According to r2SCAN, the (001) CaLaSi2 surface [Pmmn] (another cut) has a work function of 2.30 eV.